Calculated properties

Li adatom on a freestanding h-BN monolayer; HSE06 (remark: not checked against measurements); formation energy when neutral (from bcc Li) 1.54 eV
Cu(111) (clean surface), reaction C6H13S* → C6H13* + S* at a full inhibitor layer of hexanethiol (bound by HexSH → C6H13S* + ½ H2; 6.1 per nm²), 1.48 nm² periodic slab model; transition-state theory on optB88-vdW//r²SCAN+rVV10 (remark: r2SCAN+rVV10 missed its lab check on layers' densities and losses; the product can fall back, so it assumes a further step that takes 1 s; the products may lie far above their lowest places); log10 of the net rate per site in s⁻¹, ignoring competing reactions (150 °C) -15.0; log10 of the net rate per site in s⁻¹, ignoring competing reactions (250 °C) -12.2; log10 of the net rate per site in s⁻¹, ignoring competing reactions (350 °C) -10.2; log10 of the net rate per site in s⁻¹, ignoring competing reactions (450 °C) -8.8
monoclinic hafnium oxide, Co_Hf, charge +1, spin 1, about C1 symmetry, nucleus: Hf with 7 O at 2.03 to 2.24 Å, 3.11 Å from the atom with the most spin; PBEsol on HSE06 geometries (remark: hardly checked against measurements for such a metal; a lower, rearranged state exists; the ground state is unsure; another electronic state than HSE06's; the isotropic part lacks core polarization); isotropic ¹⁷⁷Hf hyperfine coupling a -2.06 MHz; axial ¹⁷⁷Hf hyperfine coupling b (A∥ = a + 2b) 0.09 MHz
amorphous GaZnO_x (Ga/Zn = 1/2), O atom (bonded to 1 Ga and 3 Zn; 3.15 Å from the defect) at an O vacancy (charge 0; the missing O was bonded to 2 Ga and 1 Zn; nearest metals Ga at 1.6 Å, Ga at 1.6 Å, Zn at 2.9 Å, Zn at 3.4 Å and Zn at 3.4 Å); HSE06 on r²SCAN geometries (remark: such values missed their lab check; a learned potential made the glass; includes a lasting rearrangement of the glass); quadrupole coupling C_Q of ¹⁷O 2.99 MHz
gallium-doped tetragonal Hf₀.₅Zr₀.₅O₂ (space group P42/nmc) with Ga on 6.25% of its cation sites and compensating vacancies on 1.56% of its O sites, εxx = εyy = -1% referred to the polar phase's (111) plane, this phase's own lowest-energy orientation, one SQS realization, Hf₁₅Zr₁₅Ga₂O₆₃; LDA (remark: not checked against measurements; the tetragonal cell is distorted, and is tetragonal only on average); shortest edge of the pseudocubic cell 5.012 Å; middle edge of the pseudocubic cell 5.026 Å; longest edge of the pseudocubic cell 5.102 Å
Ir3Si (space group I4/mcm), r2SCAN structure; LAK; ballistic conductance per area (across the (001) plane) 0.393 ×10¹⁵ S/m²; ballistic conductance per area (across the (100) plane) 0.382 ×10¹⁵ S/m²; ballistic conductance per area (across the (110) plane) 0.384 ×10¹⁵ S/m²; ballistic conductance per area (across the (101) plane) 0.391 ×10¹⁵ S/m²; ballistic conductance per area (across the (111) plane) 0.393 ×10¹⁵ S/m²
low-density a-InGaZnO₄ (ρ = 5.24 g/cm³), O atom (bonded to 1 In, 1 Ga and 2 Zn; 3.69 Å from the defect) at interstitial H (charge -1; as a hydroxyl; nearest metals In at 2.6 Å, In at 2.6 Å, Ga at 2.7 Å, Ga at 2.8 Å and In at 2.8 Å); LAK on r²SCAN geometries (remark: such values missed their lab check; a learned potential made the glass; metals trap two of the electrons, and in HSE06 such forms are almost never as stable as charge +1); quadrupole coupling C_Q of ¹⁷O -2.04 MHz
Si(111) with a full layer of H, one on each top Si atom, etch step (*Si)3SiH + HBr(g) → (*Si)3SiBr + H2(g) (HBr replacing H), in-plane supercell area: 1.15 nm2; r²SCAN+rVV10 (remark: not checked against measurements); adsorption energy before reaction (negative if bound) -0.12 eV; reaction energy (from the separated reactants to the separated products) -0.96 eV; reaction energy (from the separated reactants to the adsorbed products, before desorption) -0.98 eV; desorption energy of the gaseous product 0.02 eV
adsorbate-free Co(0001) surface, ordered monolayer of the sulfonic acid C18H38O3S (R-SO3H → RSO3* + ½ H2, R = octadecyl), areal density 3.81 nm⁻², 1-molecule supercell; BEEF-vdW on rev-vdW-DF2 geometries (remark: this kind of calculation missed its lab check; such changes were mostly too negative); change in work function on coating -0.35 eV
amorphous 1:3:2 indium-gallium-zinc oxide, In atom (neighbours O at 2.05, 2.09, 2.10, 2.15 and 2.32 Å; nearest metal In at 3.20 Å; 4.94 Å from the defect) at an O vacancy (charge +1; the missing O was bonded to 2 Ga and 1 Zn; nearest metals Ga at 1.8 Å, Ga at 1.8 Å, Zn at 2.1 Å, Ga at 2.9 Å and Zn at 3.5 Å); LAK on r²SCAN geometries (remark: a learned potential made the glass; this form is never the stable one in HSE06); net s spin on the atom (in its PAW sphere) 0.001 electrons; net p spin on the atom (in its PAW sphere) 0.001 electrons; net d spin on the atom (in its PAW sphere) 0.000 electrons
single antimony adatom on suspended monolayer PtSe₂ (1T polytype) without defects; r²SCAN+rVV10 (remark: this method missed its lab check; may not be converged; a lower state that displaces an atom of the sheet isn't counted); binding energy (at its deepest site, against the free atom, positive if bound) 1.04 eV; energy relative to bulk Sb (at its deepest site) 1.75 eV
the reaction RhCl(PF3)2* → Rh(PF3)2* + Cl* on Rh(111) precovered with 2.5 Cl per nm², 1.57 nm² cell; optB88-vdW//rev-vdW-DF2 (remark: the same calculation in rev-vdW-DF2 missed its lab check on clean surfaces' barriers; it may split as it lands); activation barrier from the adsorbed reactant 0.12 eV